Calculated properties

With PBEsol, we obtain for ordered Cd0.25Zn0.75O (Cm) a mass per unit volume of 6.009 g cm⁻³, a mean NN distance of 1.996 Å, a lattice constant a of 12.19 Å, a cell length b of 3.310 Å, a cell length c of 5.767 Å and a conventional unit cell angle β of 117.8 degrees.

With r2SCAN, we obtain for MgIn2TiO6 (P4/mmm) an enthalpy of formation of -1.93 eV/atom.

With PET-MAD-S 1.6 (machine-learned potential), we obtain for ordered AlP0.375As0.625 (Cm) (Cm site ordering, fraction of unlike pairs = 33%) a volume per atom of 22.0 Å³ per atom.

Calculations on InGaPAs (P-4m2) (under biaxial strain of +1.5% in the (001) plane, other dimensions fixed) with LDA yield a strain energy per atom of 5.117 meV/atom and a direction-averaged in-plane stress σip (positive for tension) of 2.250 GPa.

With revTPSS, we obtain for HfMoN2 (P-3m1) (-3% biaxial strain in the (10-10) plane) (remark: doubtful) a mean Fermi speed of 3.391 10⁵ m/s.

Calculations on TiS2 (P-3m1) with GFN1-xTB (tight binding) (remark: doubtful: it relaxed to a cell whose proportions differ from the given one's by over 8%; without LO-TO splitting) yield a highest optical phonon frequency at Γ of 312 cm⁻¹.

With PBE+D3, we obtain for BaAl4 (I4/mmm) (+4.5% biaxial strain in the (001) plane, other dimensions held) a DOS within ~0.2 eV of EF of 0.316 states/eV per atom, a strain energy per atom of 30.44 meV/atom and a direction-averaged in-plane stress σip (positive for tension) of 4.120 GPa.

Calculations on CaPbNb2O6 (P4/mmm) with SevenNet-0 (machine-learned potential) yield a volume per atom of 13.5 Å³ per atom.